Simulation summary

With hybrid DFT (HSE06), we obtain for a (10-10) film of MgScCu2 (about 11 Å thick (on the ordered crystal's own axes), with Ag for the outermost Cu) a calculated bandgap of 0.00 eV.
With DFT (r2SCAN), we obtain for YMnSi in Pnma a unit-cell parameter a of 6.984 Å, a b of 4.123 Å and a c lattice constant of 8.001 Å.
Calculations on Ta_Ti in hexagonal titanium nickel germanide (TiNi₃Ge₂) in P6₃/mmc (sublattice concentration 1/6) with DFT (r2SCAN) yield a D(E) averaged from about 0.4 eV below to about 0.4 eV above E_F of 0.660 states/eV per atom.
With PET-MAD-S 1.6 (machine-learned potential), we obtain for the (1 0 1) facet of tetragonal intermetallic AuAgIn₄ in P4/mmm (15.1 Å thin film) an E_surf of 0.62 J/m^2.
Calculations on As_O (site 4 of 5) in monoclinic Bi₂Se₃O₁₀ in C2/c (sublattice concentration 1/20) with hybrid DFT (HSE06) (remark: doubtful: the result may have an error that comes from the set-up or the analysis) yield a highest spin magnetic moment among all atomic sites of 0.197 μ_B.
Calculations on Hg_Cd (site 4 of 4) in monoclinic Cd₄Zn₄SSe₇ in Pm (sublattice concentration 1/8) with hybrid DFT (HSE06) (remark: doubtful: it includes the strain energy of another functional's geometry) yield a substitutional energy of 0.92 eV.
With DFT (PBEsol), we obtain for neutral V_Br in orthorhombic RbO₄Br in Pnma (48-atom cell, chemical potentials of the pure elements) a ΔE_f of 0.55 eV.
Calculations on monoclinic Cu₄Zn₂SnPbS₈ in Pm with DFT (PBEsol) yield a cell volume per atom of 19.8 Å³/atom.
With hybrid DFT (HSE06), we obtain for monoclinic In₄N₃P in Pm a calculated E_LUMO − E_HOMO of 0.080 eV.
With r²SCAN+SOC, we obtain for Ir_Ru (site 2 of 3) in orthorhombic intermetallic La₂Ru₃CoGa₄ in C222 (sublattice concentration 1/9) (remark: doubtful: it includes the strain energy of another functional's geometry) a substitutional energy of -0.96 eV.
Calculations on monoclinic platinum selenide (PtSe₄) in P2₁/c with r²SCAN+D3(BJ) yield a D(E) averaged from about 0.2 eV below to about 0.2 eV above E_F of 0.259 states/eV per atom.
With r²SCAN+rVV10, we obtain for HfNb2Mo in P4/mmm a D(E) averaged from about 0.4 eV below to about 0.4 eV above E_F of 1.111 states/eV per atom.